DFT results

| Formula | Case | Method | Remark | Hirshfeld-partitioned spin magnetization on Ga [Bohr magnetons] | Total spin magnetic moment [Bohr magnetons] |
|---|---|---|---|---|---|
| single Ga atom on free-standing ML 1T-HfSe2 with a top-bottom Se vacancy pair at the shortest possible separation | at its final position after adsorption | r²SCAN+rVV10 | the spin state depends on the k-mesh | 0.02 | 3 |